First-principles data

compound	symmetry	method	result
triclinic C30H28CuN8O6S2	P-1, no. 2	r²SCAN+rVV10 shifted to the HSE06 gap	theoretical onset above band gap 0.20 eV; onset of direct absorption at 10 per μm 4.17 eV; direct absorption at 589 nm 0.00 per μm; efficiency of an ideal solar cell 0.5 μm thick by direct absorption 4.8 %
tetragonal Tl4UTe5	I4/m, no. 87	r²SCAN+rVV10	sizes of spin moments (with spin-orbit coupling, U) 1.89 μB; net spin moment (with spin-orbit coupling) 1.63 μB per formula unit
Rb3InNp3S8	R-3m	r²SCAN+rVV10	site moments (Np) 3.43 μB
Cs2RbYBr6	P21/c	r²SCAN+rVV10	energy above hull 24 meV/atom; cohesive energy 3.68 eV/atom; density 3.78 g/cm³
orthorhombic Na2MnSe2	Ibam, no. 72	r²SCAN+rVV10	formation energy -1.17 eV per atom
tetragonal CsCeTe4	P4/nbm, no. 125	r²SCAN+rVV10	formation energy -1.15 eV per atom
monoclinic Ba6TeSe2S3	C2/m, no. 12	r²SCAN+rVV10	electrons per atom (filled shells, Se 4p) 5.5; band centre from the valence band top (filled shells, Se 4p) -0.99 eV; electrons per atom (filled shells, S 3p) 5.5; band centre from the valence band top (filled shells, S 3p) -1.30 eV
monoclinic Rb2CaCe2Se6	C2/m, no. 12	r²SCAN+rVV10 shifted to the HSE06 gap	refractive index at 589 nm (perpendicular to the ab plane) 2.39; refractive index at 589 nm (along b) 3.01; refractive index at 589 nm (along a) 3.02